{"compound": "amorphous In-Ga mixed oxide with a molar In-to-Ga ratio of 1:5", "system": "Ga atom (bonded to 4 O; 3.43 Å from the defect) at an O vacancy (charge 0; the missing O was bonded to 3 Ga; nearest metals Ga at 1.7 Å, Ga at 2.2 Å, Ga at 2.2 Å, Ga at 3.4 Å and Ga at 3.5 Å)", "method": "r²SCAN", "remark": "such values missed their lab check; a learned potential made the glass; includes a lasting rearrangement of the glass; the sign means little, as η is near 1", "quadrupole coupling C_Q of ⁷¹Ga [MHz]": -13.7, "field-gradient asymmetry η": 0.90}
{"compound": "hydroxylated hexagonal La2O3(0001), with 10.0 OH per nm²", "system": "W atom (in F5W; bonded to 5 F, and to 2 O of the surface) of the adsorbed product of the step O-H* + WF6 → O-WF5* + HF, coverage 0.83 per nm²", "method": "r2SCAN on r2SCAN+rVV10 geometries", "remark": "one of several forms of this termination; the surface is metastable, as it has a lower form; the product may have lower forms; a little less sure, as it converged slowly", "Bader charge of W (with the core hole, counting its charge) [e]": 3.03, "adsorbate's gain of Bader electrons with the core hole (which overstates the charge transfer)": 0.67}
{"compound": "α-cristobalite SiO2(101) with 4.9 single silanols per nm²", "system": "reaction O-Hf(C5H5)2Me* + H2O → O-Hf(C5H5)2(OH)* + CH4 (co-reactant's ligand exchange; following O-H* + HfCp2Me2 → O-Hf(C5H5)2Me* + CH4; the grafted Hf is bonded to one O of the surface), 1.63 nm² cell", "method": "transition-state theory on RPBE//r2SCAN+rVV10", "remark": "r2SCAN+rVV10 missed its lab check on barriers; the saddle may be that of another motion", "log10 of the rate of crossing the barrier in s⁻¹ (from the gas at 1 Torr, per free site, 100 °C)": -9.3, "log10 of the rate of crossing the barrier in s⁻¹ (from the gas at 1 Torr, per free site, 200 °C)": -6.9, "log10 of the rate of crossing the barrier in s⁻¹ (from the gas at 1 Torr, per free site, 300 °C)": -5.3, "log10 of the rate of crossing the barrier in s⁻¹ (from the gas at 1 Torr, per free site, 400 °C)": -4.2, "log10 of the rate constant of crossing the barrier in s⁻¹ (from the adsorbed state, 100 °C)": -1.5, "log10 of the rate constant of crossing the barrier in s⁻¹ (from the adsorbed state, 200 °C)": 1.6}
{"compound": "hydroxylated anatase TiO₂(001) slab with 4.7 terminally bound OH per nm² of surface", "system": "C atom (bonded to N and 2 C; C-N 1.35 Å, C-C 1.40 to 1.41 Å) of intact adsorbed benzotriazole, adsorbate coverage of 0.78 per nm²", "method": "PBEsol ΔSCF on r2SCAN+rVV10 geometries", "remark": "not checked against measurements; the real surface's full reconstruction is left out", "core-level C 1s binding-energy shift (relative to C bonded to N and 2 C in gaseous benzotriazole, 1.36, 1.39 and 1.41 Å from its heavy neighbours) [eV]": -0.14}
{"compound": "bare (1̄11) surface of monoclinic HfO₂", "system": "band of the rock of CH3 bonded to N (the higher in wavenumber of 2 such; one mode per cell) at the reacting site after the step SiMe3(NMe2) → SiMe3* + NMe2*, cell area 1.3 nm²", "method": "r2SCAN+rVV10", "remark": "not checked against measurements; the product may have lower forms", "infrared intensity (per cell, field normal to the surface) [km/mol]": 5.8}
{"compound": "Ni(CO)₄(ads) → Ni(CO)₃(ads) + CO(ads) on the Si-terminated (111) surface of NiSi₂ at a N(CH₃)₂ precoverage of 2.6 nm⁻²", "system": "surface cell area 1.15 nm²", "method": "RPBE//rev-vdW-DF2", "remark": "an adsorbed state may be short-lived; the reactant is unbound in this method, so this means little", "activation barrier from the adsorbed reactant [eV]": 1.89}
{"compound": "zinc-blende GaAs", "system": "defect pair of a Ga-on-As antisite defect and a Ga-on-As antisite defect, charge 0, spin 1, about Cs symmetry, nucleus: Ga with 4 As at 2.45 to 2.47 Å, 6.13 Å from the atom with the most spin", "method": "HSE06", "remark": "the ground state is unsure; the isotropic part lacks core polarization", "principal ⁶⁹Ga hyperfine value (smallest in size) [MHz]": 19.5, "principal ⁶⁹Ga hyperfine value (middle in size) [MHz]": 20.1, "principal ⁶⁹Ga hyperfine value (largest in size) [MHz]": 39.2}
{"compound": "cleavage of the Al(C₂H₅)₂–acac bond of adsorbed Al(C₂H₅)₂(acac) on the Al-terminated (100) surface of NiAl", "system": "acac: acetylacetonate", "method": "RPBE//rev-vdW-DF2", "remark": "this method puts whole depositions too far uphill", "reaction energy (each species adsorbed separately) [eV]": 0.04}
{"compound": "S at the (112̄2)[11̄00] symmetric tilt boundary in hexagonal close-packed Ru", "system": "substitutional solute on the Ru site, 1.06 atoms nm⁻²", "method": "LAK + Landauer transport", "remark": "the same calculation in r2SCAN missed its lab check on pure metals' clean boundaries; may not be converged", "specific resistance added to the clean boundary's [fΩ m²]": 0.089, "specific resistance [fΩ m²]": 0.482, "mean electron reflection probability [%]": 44.8, "Landauer conductance per area [×10¹⁵ S/m²]": 0.9293}
{"compound": "Si", "space_group": "Fd-3m", "system": "ordered alloy with S on 1 of 16 Si sites, neutral Si15S cell of symmetry R3m, in tension along [111], other stresses relaxed", "method": "r²SCAN", "remark": "the cell distorts with no load, and only one orientation of that was followed; a metastable form, as the cell has a lower one with no load", "volume change (at 1% tensile strain) [%]": 0.6, "volume change (at 2.5% tensile strain) [%]": 1.6, "volume change (at 5% tensile strain) [%]": 3.2, "volume change (at 7.5% tensile strain) [%]": 4.8, "volume change (at 10% tensile strain) [%]": 6.6, "volume change (at 12.5% tensile strain) [%]": 8.5}
{"compound": "elementary step MoI₄* → MoI₃* + I* on O-covered Mo(110) with 10.7 preadsorbed O atoms per nm²", "system": "surface cell area 1.12 nm²", "method": "harmonic transition-state theory on optB88-vdW//rev-vdW-DF2", "remark": "the same calculation in rev-vdW-DF2 missed its lab check on clean surfaces' barriers; the layer rearranges into a higher form than its reference, and a lower one may exist; it may split as it lands; the layer has a lower arrangement that the search missed; the saddle has no imaginary mode on a rigid slab; may be too fast, as any rise to the separated fragments isn't counted", "log10 of the forward rate constant in s⁻¹ (200 °C)": 3.7, "log10 of the forward rate constant in s⁻¹ (300 °C)": 5.3, "log10 of the forward rate constant in s⁻¹ (400 °C)": 6.4}
{"compound": "W_Co at the CoSi₂(111) (Si-terminated)/bilayer-graphene coincidence interface", "system": "a single solute atom per 1.10 nm², 3:7 in-plane cell ratio, misoriented by 10.9°, graphene strained 0.1%/0.1%", "method": "r2SCAN+rVV10", "remark": "not checked against measurements; an idealized interface, with no sites tried inside the graphene", "segregation energy from its most stable form, off the lattice sites beside an empty Co site, in bulk CoSi2 (negative if bound) (most stable site) [eV]": -0.70}
{"compound": "As-site Ga near the Al₂O₃/GaAs(001) interface with arsenic-terminated GaAs", "system": "3.4 Å into the GaAs from interface 2, the lower As-terminated (001) face of GaAs against Al2O3, at a site bonded to 4 Ga", "method": "HSE06", "remark": "one site in one model; not converged with the cell's size; this method missed its lab check", "effective correlation energy U (charge -1) [eV]": 0.31}
{"compound": "the gas-phase oxidative addition Rh(hfac)(CO) + CH3CH2I → Rh(C2H5)(hfac)I(CO)", "system": "hfac: hexafluoroacetylacetonate", "method": "ωB97M-V//ωB97X-D3(BJ)", "Eckart tunneling factor at the highest transition state (100 °C)": 1, "Eckart tunneling factor at the highest transition state (200 °C)": 1, "Eckart tunneling factor at the highest transition state (300 °C)": 1, "Eckart tunneling factor at the highest transition state (400 °C)": 1}
{"compound": "bare Co(0001)", "system": "reaction TiCl4 → TiCl3* + Cl* (dissociative adsorption), 0.84 nm² cell", "method": "RPBE//r2SCAN+rVV10", "remark": "not checked against measurements", "adsorption energy before reaction (negative if bound) [eV]": -0.38, "reaction energy (from the separated reactants to the product) [eV]": -0.44, "reaction energy (from the separated reactants to the product, at the best site found) [eV]": -0.56}
{"compound": "amorphous In-Ga-Zn-O (In:Ga:Zn = 3:1:2)", "system": "Zn atom (bonded to 4 O; 3.41 Å from the defect) at an O vacancy (charge +2; the missing O was bonded to 2 In, 1 Ga and 1 Zn; nearest metals In at 1.9 Å, Ga at 2.0 Å, In at 2.6 Å, In at 2.9 Å and Zn at 3.2 Å)", "method": "r²SCAN", "remark": "not checked against measurements; a learned potential made the glass; includes a lasting rearrangement of the glass; without the cell's charged background, about 0.2 eV higher per unit of positive charge; with the core hole its sign may differ", "initial-state Zn 1s binding-energy shift (relative to its element's mean in the defect-free film) [eV]": 0.06, "initial-state Zn 1s binding-energy shift (relative to the same atom without the defect) [eV]": 0.15}